Calculated properties

Within PBEsol, an isolated Cr adatom on a 1T-PtS2 monolayer (remark: the same calculation in r2SCAN+rVV10 missed its lab check on metal adatoms; a closer site of lower spin may have been missed) is found to have an adatom adsorption energy, E_ads = E(slab+atom) − E(slab) − E(atom) of -2.070 eV. Within HSE06 ΔSCF on r2SCAN geometries, a substitutional calcium impurity at the hafnium site next to a substitutional aluminum impurity at the hafnium site in monoclinic HfO2 (charge -3, atom: O with 1 Al at 1.82 Å, 1 Hf at 2.01 Å and 1 Ca at 2.31 Å, 1.8 Å from the defect) (remark: such values missed their lab check) is found to have an O 1s XPS chemical shift vs. the equivalent site in the defect-free crystal of -1.49 eV and an O 1s core-level binding energy shift relative to the average over O sites in the perfect crystal of -1.75 eV. Within HSE06 on r2SCAN geometries, an O atom (bonded to 4 In; 2.57 Å from the defect) at an O vacancy holding two H (charge +2; as one H on metal and a hydroxyl; the missing O was bonded to 2 Ga and 1 Zn; nearest metals Ga at 1.8 Å, Zn at 1.9 Å, Ga at 2.8 Å, Ga at 3.2 Å and In at 3.5 Å) in a-In–Ga–Zn–O with cation ratio In:Ga:Zn = 10:1:1 (remark: such values missed their lab check; a learned potential made the glass) is found to have a ¹⁷O quadrupolar coupling constant C_Q of 3.31 MHz. Within r2SCAN, a Ga atom (neighbours O at 1.81, 1.95 and 1.96 Å; H at 1.51 Å; nearest metal Ga at 2.79 Å; 1.51 Å from the defect) at an O vacancy with one H 3.4 Å away (charge +1; as H on metal; the missing O was bonded to 1 In and 3 Ga; the metals nearest to the vacant site are Ga at 1.8 Å, Ga at 2.0 Å, Ga at 2.2 Å, In at 2.7 Å and Ga at 3.3 Å) in a-In-Ga-O (cation ratio In:Ga = 1:2) (remark: such values missed their lab check; a learned potential made the glass) is found to have a gallium-71 quadrupolar coupling C_Q of -45.6 MHz and a quadrupolar asymmetry of 0.50. the surface reaction SiF(ads) → F(ads) + Si(ads) on Pt(111) was studied in RPBE//rev-vdW-DF2 (remark: not checked against measurements), where its ΔE of reaction with adsorbates at infinite separation equals 2.55 eV. Within PBEsol at r2SCAN's lattice, a substitutional hafnium impurity at the yttrium site next to a substitutional aluminum impurity at the yttrium site in cubic Y2O3 (charge +1, C1 symmetry, local vibrational mode: the 2nd highest of 2 found about its light atoms, mostly of atoms other than the defect's Al) (remark: its lab check passed, but had no case like this; the structure may be metastable in r2SCAN) is found to have a harmonic wavenumber ν̃ of 626 cm-1. Within r2SCAN+rVV10, the planar-constrained layered hexagonal phase of Al0.75Sc0.25N with 8.33% of the cations replaced by Ti and 8.33% of the anions by C (stress-free, one quasi-random Al32Sc12Ti4C4N44 cell) (remark: not checked against measurements) is found to have a unit-cell parameter a of 3.417 Å and a c-axis length of 4.287 Å. Within r2SCAN-D4//ωB97X-D3(BJ), the gas-phase dissociative ionization e⁻ + Ni(CO)2(NCMe) → Ni(CO)2 + MeCN⁺ + 2 e⁻ (NCMe: acetonitrile) (remark: not checked against measurements) is found to have a thermochemical threshold at 0 K of 12.97 eV. Within r2SCAN-D4/SMD//B3LYP-D4 with no outer waters, the reaction [Pt(OH)4(H2O)2] + C6H5N3 ⇌ [Pt(C6H5N3)(OH)4(H2O)] + H2O in aqueous solution (ligand, in any protonation state: benzotriazole) (remark: not checked against measurements, and ωB97M-V/SMD's mean absolute error on binding constants is 9.3 log units) is found to have a log10(Keq) at T = 25 °C of 7.2. Within r2SCAN+rVV10, the reaction Si-O + CH3OH → Si-OCH3 + H-O of one molecule with one Si-O bond in porous organosilica glass (SiCOH) with Me/Si = 2/3 (simulation cell: Si27C18O45H54) (lowest found in a search over such bonds) (remark: this method missed its lab check on reaction energies; the glass is a bond-switching model) is found to have a ΔE_rxn (vs. free molecule + empty glass, negative = favourable) of -0.44 eV. a regular Si-Si bond near the SiO2/relaxed Si0.5Ge0.5(001) interface (0.7 Å into the Si0.5Ge0.5 from interface 2) was studied in HISS (remark: one site in one model; shallow levels aren't counted), where its stable charge state q for EF anywhere in the Si0.5Ge0.5 band gap equals 0.00 e. the transition state of the gas-phase ligand exchange Ru(acac)2(CO)2 + Al(CH3)2Cl → Ru(acac)Cl(CO)2 + Al(acac)(CH3)2 (singlet path, step 2 of 2; acac: acetylacetonate) was studied in ωB97X-D3(BJ), where its interatomic distance R(Ru-O) for the bond cleaved during the reaction equals 2.10 Å, its Ru-O MBO (bond broken on reaction) equals 0.33, its interatomic distance R(Al-Cl) for the bond cleaved during the reaction equals 2.39 Å, its Al-Cl MBO (bond broken on reaction) equals 0.51, its r_Ru–Cl (bond formed during the reaction) equals 2.40 Å and its Mayer bond order of the Ru–Cl bond formed in the reaction equals 0.63. Interstitial C in rock-salt PbSe (space group Fm-3m) was studied in r2SCAN+rVV10 with HSE06 band edges (remark: a lower state may be missing; spin-orbit coupling matters here, and is left out; a charge may not be stable; this method missed its lab check), where its (2+/4+) defect level above the top of the valence band equals 0.03 eV, its (2+/4+) defect level below the bottom of the conduction band equals 0.69 eV, its (1+/2+) defect level above the top of the valence band equals 0.04 eV, its (1+/2+) defect level below the bottom of the conduction band equals 0.68 eV, its (0/1+) defect level above the top of the valence band equals 0.08 eV and its (0/1+) defect level below the bottom of the conduction band equals 0.64 eV. solid Mo(C11H19N2)4 (C11H19N2 has SMILES CC(C)(C)c1cc(C(C)(C)C)[n-]n1) (molecular crystal, space group C2/c, 2 formula units per primitive cell) was studied in rev-vdW-DF2 (remark: this method missed its lab check on differences between like compounds; this functional's sublimation energies depend on the pseudopotentials), where its sublimation energy at 0 K without ZPE equals 189.8 kJ mol⁻¹, its sublimation enthalpy at 298 K, estimated as the static lattice energy magnitude minus 2RT equals 184.9 kJ mol⁻¹, its negative of the intermolecular lattice energy equals 197.1 kJ mol⁻¹ and its conformational energy change from the in-crystal to the relaxed gas-phase geometry equals -7.2 kJ mol⁻¹. intergranular diffusion of N along the Σ9 (221)[1-10] symmetric tilt boundary in fcc Ir was studied in r2SCAN (remark: this method missed its lab check), where its N interstitial migration barrier along [1-10] equals 0.69 eV and its N interstitial migration barrier along [11-4] equals 1.87 eV. the 8-formula-unit perovskite BaTiO3 cell containing 1 In and 1 Nb in place of Ti atoms (lowest arrangement found, stress-free, space group Cm, pseudocubic axes a ≤ b ≤ c) was studied in LDA (remark: not checked against measurements; the cell is polar, so this may be a frozen ferroelectric's response; includes local shifts around the defects), where its P_ionic from formal oxidation states equals 17.0 μC/cm². Within r2SCAN on HSE06 geometries, copper in an interstitial position next to a substitutional gallium impurity at the silicon site in α-quartz SiO2 (space group P3_221) (charge -1, spin 1/2, about C1 symmetry, nucleus: O with 2 Si at 1.61 to 1.69 Å, 2.77 Å from the atom with the most spin) (remark: this charge is never the stable one) is found to have a ¹⁷O quadrupolar coupling constant CQ of -4.56 MHz and a spin-up minus spin-down electron count in the atom's Voronoi cell of 0.115 electrons. Within HSE06, tetragonal (P42/nmc) HfO2 with Y on 6.25% of the cation sites and P on 6.25% of the cation sites (stress-free, one quasi-random Hf28Y2P2O64 cell) (remark: the same calculation in r2SCAN+rVV10 missed its lab check; the tetragonal cell is distorted, and is tetragonal only on average) is found to have an average low-frequency dielectric constant at constant strain of 29.5, a smallest principal value of εr^S (static) of 22.4, an ε2^S (static, ε1^S ≤ ε2^S ≤ ε3^S, principal values) of 31.6 and a greatest principal value of the static relative permittivity tensor at zero strain change of 34.7. Within r2SCAN, a regular O atom (as a self-trapping site) near the interface of amorphous Al2O3 on amorphous InGaZn4O7 (1.8 Å into the amorphous Al2O3 from interface 1, at a site bonded to 2 Al, Fermi level at the VBM of amorphous InGaZn4O7) (remark: one site in one model; not checked against measurements) is found to have an energy to form charge state 0 from the neutral as-built site of 0.00 eV. Within LAK with a full core hole on r2SCAN geometries, an O atom (neighbours Zn at 1.96 Å (which has 4 O), Zn at 1.97 Å (4 O), In at 2.18 Å (6 O), In at 2.23 Å (5 O)) in amorphous In-Ga-Zn oxide (In:Ga:Zn = 2:2:1) (defect-free, quenched sample 5, 1 eV broadening, energy scale calibrated to ZnO's measured peak) (remark: such values missed their lab check; a learned potential made the glass) is found to have an O K-edge absorption threshold (taken at a cross-section of 0.25 Mb) of 532.02 eV, an O K-edge XAS intensity-weighted average energy (IWAE, 528–548 eV) of 538.31 eV, an energy position of peak 1 of 2 in the O K-edge X-ray absorption near-edge structure of 533.8 eV and an O K-edge XAS peak position (peak 2 of 2) of 536.1 eV. Within optB88-vdW//rev-vdW-DF2, the reaction SiH3CH3* → SiH2CH3* + H* on Si-terminated C54-TiSi2(111) precovered with 17.6 Ti per nm² (1.36 nm² cell) (remark: not checked against measurements; the program warned about an electronic state; an adsorbed state may be short-lived; it may split as it lands) is found to have a ΔE of reaction with adsorbates at infinite separation of -0.79 eV. Within RPBE//r2SCAN+rVV10, the reaction 1/2 I2(g) → I(surface) on initially bare Ge(100), with buckled dimers (p(2×2)), after adsorbing 12.5 I per nm² (1.28 nm² cell) (remark: r2SCAN+rVV10 missed its lab check on metals; a lower structure may exist; a rebuilt layer, which a real surface needn't reach) is found to have an average ΔE of reaction over the coverage range from zero to the present coverage of -0.56 eV and an average reaction energy from 9.4 per nm² to this coverage of -0.28 eV. A surface F atom (bonded to Si, and to Al of the adsorbate; 0.1 Å above the adsorbate-free surface's top heavy atom) beside intact adsorbed AlMe2Cl on fluorine-passivated Si(100)-2×1 surface with a single F on every dimer atom (coverage 0.85 per nm²) was studied in r2SCAN ΔSCF on r2SCAN+rVV10 geometries (remark: its lab check passed, but had no case like this; at best metastable, as a reacted form is lower), where its binding energy Eb of the fluorine 1s level with respect to the vacuum level of the surface without adsorbates (calibrated to one measured line) equals 693.06 eV. An O atom (bonded to 2 In and 2 Zn; to 2 In and 1 Zn without the defect; 3.70 Å from the defect) at interstitial H (charge +1; as a hydroxyl; nearest metals Ga at 2.3 Å, Zn at 2.3 Å, Zn at 2.7 Å, Ga at 2.8 Å and In at 3.0 Å) in low-density a-InGaZnO4 (ρ = 5.53 g/cm³) was studied in LAK on r2SCAN geometries (remark: such values missed their lab check; a learned potential made the glass), where its ¹⁷O quadrupolar coupling constant C_Q equals -1.77 MHz. I adatom on Rh(111) precovered with 1.3 hexafluoroacetylacetonate per nm² (1.57 nm² cell, hfac: hexafluoroacetylacetonate) was studied in rev-vdW-DF2, where its shortest adsorbate-to-substrate I–Rh bond distance equals 2.65 Å. Within rev-vdW-DF2, SiClI(ads) on Mo5Si3(110) with Si termination is found to have a shortest adsorbate-to-substrate Si–Mo bond distance of 2.50 Å, a d(Cl–Si) in the adsorbate of 2.10 Å and a d(Si–I) in the adsorbate of 2.51 Å. Within LDA on r2SCAN+rVV10 geometries, an m-ZrO2 (-111) slab in vacuum (P21/c, 6 cation layers) (bare, doped with 1 Zn for Zr and 1 O vacancy per 44 Å² cell, dopants in the second cation layer) (remark: the same calculation in r2SCAN+rVV10 missed its lab check) is found to have a dopant segregation energy referenced to the mid-film site, negative when segregation is favored of -0.605 eV per Zn. the pre-reaction complex of the gas-phase protolysis MoOF4 + H2O2 → MoO(OOH)F3 + HF (singlet) was studied in PW6B95-D3(BJ)//ωB97X-D3(BJ) (remark: not checked against measurements), where its 298 K enthalpy referenced to the isolated reactants equals -55.4 kJ mol⁻¹. Within r2SCAN, an In vacancy in the interfacial region of pseudomorphic In0.5Ga0.5As on InP(001) (2.2 Å into the In0.5Ga0.5As from interface 1, at a site bonded to 4 As, Fermi level at the VBM of In0.5Ga0.5As, against tetragonal In) (remark: one site in one model; the defect moves or rebonds away from this site; not converged with the cell's size; not checked against measurements) is found to have an E^f (q = 0) of 3.33 eV. Within HSE06 on r2SCAN geometries, InGaZnO4 (R3m) with Mn on 11.1% of the Ga sites (1.4×10²¹ cm⁻³) (crystal with Ga and Zn in separate layers, periodic array of neutral dopants, at the undoped r2SCAN lattice, no spin-orbit coupling) (remark: not checked against measurements) is found to have a mean energy of the second-lowest minority-spin Mn d level in the conduction band above the valence band edge of 6.29 eV, a lowest energy of the second-lowest minority-spin Mn-d-like band in the conduction band above the valence band maximum of 6.21 eV, a top of the second-lowest minority-spin Mn d level in the conduction band above the valence band edge of 6.37 eV, an occupancy of the second-lowest spin-minority Mn d band inside the conduction band of 0.0 % and a share of the second-lowest minority-spin Mn d level in the conduction band residing on Mn of 48 %. One impact of a neutral 25 eV Ar atom on β-Si3N4(0001) with 6.0 NH2/nm² and 6.0 NH/nm² after substituting F for 6.0 NH2/nm² (incident along the normal, on a line that passes 0.14 Å from H 0.7 Å above the top and 0.53 Å from N 0.2 Å below the top, slab at 0 K) was studied in r2SCAN molecular dynamics (remark: not checked against measurements; the total energy wasn't well conserved; one trajectory, not a mean), where its Ar kinetic energy after reflection equals 4.11 eV and its E_out/Ein for reflected Ar equals 16.4 %. Within r2SCAN, an O atom (bonded to 2 In and 1 Ga; 2.58 Å from the defect) at interstitial H (charge +1; as a hydroxyl; nearest metals In at 2.6 Å, Ga at 2.6 Å, In at 2.7 Å, In at 2.8 Å and In at 3.5 Å) in amorphous In-Ga oxide (In:Ga = 2:1) (remark: such values missed their lab check; a learned potential made the glass) is found to have a ¹⁷O quadrupolar coupling constant C_Q of 3.60 MHz and a quadrupolar asymmetry of 0.47.